Simulation summary

## W8Mo (I4/mmm), (110) surface, 20.0 Å film
SCAN+rVV10 results
workfunction: 4.95 eV

## FeSi-type PdGa(001) surface, 12.2 Å slab
PBEsol results
workfunction: 4.53 eV

## hexagonal ScTe(112̄0) surface (P6₃/mmc, No. 194), 4.1 Å slab
r2SCAN results
workfunction: 3.79 eV

## Pt₂SSe₃, indium incorporated on the platinum sublattice (next to 6 Se) in a sheet, substitution level 1/12
PBEsol results
remark: doubtful
workfunction: 5.86 eV

## ScAuIn (P63/mmc), (10-10) surface, 4.1 Å film
SOGGA results
workfunction: 3.21 eV

## rhombohedral Co₃Pd₂Ni₃(112̄0) surface (R3m, No. 160), 6.4 Å slab
r²SCAN+rVV10 results
workfunction: 4.54 eV

## tetragonal Zr₂TiGe₂(100) surface (P4/mbm, No. 127), 10.4 Å slab
LDA results
workfunction: 3.79 eV

## tetragonal NbIr₄Al₅(110) surface (P4/mmm, No. 123), 6.3 Å slab
PBEsol results
workfunction: 4.87 eV

## hexagonal HfMn₂(101̄0) surface (P6₃/mmc, No. 194), 4.2 Å slab
PBEsol results
workfunction: 3.79 eV

## monoclinic Mg₃PdIn(001) surface (C2/m, No. 12), 8.7 Å slab
PBEsol results
workfunction: 4.02 eV

## NbFeIrAl (F-43m), (110) surface, 8.6 Å film
r²SCAN+rVV10 results
workfunction: 4.76 eV

## tetragonal SrRhGa₃(100) surface (I4mm, No. 107), 6.5 Å slab
PBEsol results
workfunction: 3.68 eV

## zinc-blende BP (F-43m), (110) surface, 4.8 Å film
r²SCAN+rVV10 results
remark: doubtful
workfunction: 6.00 eV

## tetragonal Ca₅Zn₄Ga(101) surface (P4/mmm, No. 123), 14.2 Å slab
SG4 results
workfunction: 3.12 eV

## tetragonal CrIr₅(110) surface (P4/mmm, No. 123), 3.8 Å slab
optB88-vdW results
workfunction: 5.31 eV

## rhombohedral Y₂N(101̄1) surface (R3̄m, No. 166), 8.9 Å slab
r2SCAN results
workfunction: 3.17 eV

## tetragonal Rh₂PdZn₃(110) surface (P4/mmm, No. 123), 8.4 Å slab
r2SCAN results
workfunction: 4.75 eV

## hexagonal BaAuGe(112̄0) surface (P6̄m2, No. 187), 8.9 Å slab
r²SCAN+SOC results
workfunction: 3.14 eV

## orthorhombic Fe₆PdNi₅(010) surface (Cmmm, No. 65), 15.9 Å slab
r2SCAN results
workfunction: 4.55 eV

## rhombohedral HfV₃C₄(112̄0) surface (R3̄m, No. 166), 6.0 Å slab
r2SCAN results
workfunction: 3.89 eV

## Sr2NiCuP2 (P-6m2), (11-20) surface, 5.9 Å film
AM05 results
workfunction: 2.78 eV

## Au₃Ag₄, (001) film, thickness t ≈ 12 Å
HSE06 results
workfunction: 4.38 eV

## MgSc2Zn (Fm-3m), (110) surface, 7.3 Å film
PBEsol results
workfunction: 3.96 eV

## Mn3Pt (Pm-3m), (311) surface, 4.3 Å film
PBEsol results
remark: doubtful
workfunction: 4.42 eV

## YScAu₂Ga₂, (11-20) film, approximately 9 Å thick, with Cu on the outermost Au sites
r2SCAN results
workfunction: 4.15 eV

## WMo (Cmme), (010) surface, 8.9 Å film
r2SCAN results
workfunction: 4.74 eV

## tetragonal Nb₂Pd(100) surface (I4/mcm, No. 140), 6.3 Å slab
BEEF-vdW results
workfunction: 4.23 eV

## CaAuGa, (100) film, about 8 Å thick (on the ordered crystal's own axes), with Ba for the outermost Ca
r2SCAN results
workfunction: 2.06 eV

## SrCaAuZn (Amm2), (010) surface, 8.6 Å film
r2SCAN results
workfunction: 2.99 eV

## Ti6RuCu5 (Cmm2), (010) surface, 13.1 Å film
PBEsol results
workfunction: 4.28 eV

## PdAuAg4 (C2/m), (010) surface, 6.1 Å film
r2SCAN results
remark: doubtful
workfunction: 4.47 eV

## tetragonal BaPdAlSi₂(100) surface (I4̄m2, No. 119), 8.6 Å slab
HSE06 results
remark: doubtful
workfunction: 3.53 eV